Computed values

At the rev-vdW-DF2 level, the reaction MoCp(CO)2(NO)* → MoCp(CO)(NO)* + CO* on Mo(110) precovered with 4.6 H per nm² (periodic surface cell of 1.75 square nanometres) shows a breaking Mo-C bond distance at the TS of 2.54 Å, a ν‡ (magnitude of the imaginary frequency, fixed slab) of 33 cm^-1, a q_Bader(ads) at the TS of -2.64 e and a change in forward activation energy on including zero-point energy of -0.03 eV.